Simulation summary

| Formula | Symmetry | Case | Theory | Remark | Result |
|---|---|---|---|---|---|
| polar o-Hf0.5Zr0.5O2 with 6.25% of the cations replaced by Sn | - | (111) film, +2% biaxial strain, Hf15Zr15Sn2O64 SQS cell, homogeneous polarization switching via Pbcm with O crossing the cation planes | r2SCAN+rVV10 | this method missed its lab check; real films switch at far lower fields | intrinsic coercive field for forward switching, from the steepest slope of the energy path 15.4 MV/cm; intrinsic coercive field from the maximum slope of the switching path, backward 16.1 MV/cm |
| Bi1 Sb1 Te3 | #10 | point defect Mn_Bi, atomically ordered alloy | HSE06 | this charge state isn't settled | minimum Mn–Te interatomic distance in charge state -1 2.91 angstrom; off-centre displacement of the Mn atom at charge -1 0.14 angstrom |
| Ru(Me-amd)2(CO)2 adsorbed on Ru(10-15) precovered with 5.9 O per nm² | - | 1.69 nm² cell, Me-amd: N,N'-dimethylacetamidinate | rev-vdW-DF2 | the layer rearranges into a higher form than its reference, and a lower one may exist; the search may have missed a lower arrangement of the layer | q_Bader(ads) -0.47 e; change in work function due to adsorption -1.53 eV; highest harmonic vibrational frequency of the adsorbate 3084 cm-1 |
| (OH + H)/Si0.5Ge0.5(100) (one Si–OH and one Ge–H per dimer, alternate sides of the row) | - | etch step (*GeH)(*Si)2Si(OH) + HF(g) + H2O(g) → (*GeH)(*Si)2SiF + H2O(g) + H2O(g) (HF replacing OH, with H2O as the proton's relay), initial coordination shell of Si: O at 1.66 Å, two Si at 2.35 and 2.36 Å, Ge at 2.47 Å, rupture of the 1.66 Å bond, supercell area 1.22 nm² | r2SCAN+rVV10 | one random arrangement of the alloy; the saddle covers only part of the step | ZPE(TS) − ZPE(adsorbed reactant) -0.01 eV; ΔE_ZPE of the transition state vs. separated reactants 0.18 eV |